We ran r²SCAN+rVV10 on AcAuN [P2_1/c, monoclinic] and found that its atomic volume is 21.8 Å³/atom. We ran r²SCAN on KFe(CO3)2 [Pa-3, cubic] and found that its atomic volume is 10.9 Å³/atom. We ran r²SCAN on Na2Sr8Si3Bi2 [R-3m, rhombohedral] and found that its atomic volume is 38.0 Å³/atom. We ran r²SCAN+U on LiCuCoF6 [Pc, monoclinic] and found that its atomic volume is 13.8 Å³/atom. When CsMnCrS2 [Cccm, orthorhombic] is calculated with r²SCAN, the atomic volume is 23.7 Å³/atom. We ran r²SCAN+rVV10 on KSrCl3 [R3c] and found that its atomic volume is 32.5 Å³/atom. When Ca3Be4(N3)2N4 [P4, tetragonal] is calculated with GGA-PBE, the atomic volume is 12.3 Å³/atom. We ran r²SCAN+rVV10 on Rh3Zn5 [Pnma, orthorhombic] and found that its atomic volume is 13.2 Å³/atom.